Simulation summary

Ag8Al (space group I4/mmm); r²SCAN; volume per atom: 17.0 Å³ per atom
Ag$_6$SnSO$_8$ (space group I4$_1$/amd, #141), -1% biaxial strain parallel to (110); r²SCAN; volume per atom: 14.4 Å³ per atom
BaSrY2O5 (space group P-1), -0.75% biaxial strain in the (001) plane; r²SCAN; volume per atom: 16.6 Å³ per atom
MgLu$_2$SiO$_6$ (space group R$\bar{3}$, #148); r²SCAN; volume per atom: 10.1 Å³ per atom
Sr$_2$CoGe (space group R3m, #160), uniaxial [0001] strain of +1%; r²SCAN+rVV10; volume per atom: 30.6 Å³ per atom
Ti4CoAg3 (space group P4/mmm); PBEsol (remark: doubtful: it relaxed to a cell whose proportions differ from the given one's by over 8%); volume per atom: 15.4 Å³ per atom
Ag$_5$Cu$_3$ (space group Amm2, #38), uniaxial [010] strain of +0.8%; EAM (force field); volume per atom: 15.5 Å³ per atom
Co$_2$Pt$_5$Ni$_3$ (space group C2/m, #12); PBEsol; volume per atom: 12.9 Å³ per atom
GeH4 (space group P212121); rev-vdW-DF2 (remark: doubtful: two programs disagree under rev-vdW-DF2); volume per atom: 13.7 Å³ per atom
Mg$_2$LaTaO$_6$ (space group C2/m, #12); PBEsol; volume per atom: 13.4 Å³ per atom
Ta$_4$Pd (space group I4/m, #87), pressurized to 7.5 GPa; HSE06; volume per atom: 16.9 Å³ per atom
ordered In$_{0.75}$Ga$_{0.25}$Se$_{0.75}$S$_{0.25}$ (space group Cm, #8); rev-vdW-DF2; volume per atom: 27.8 Å³ per atom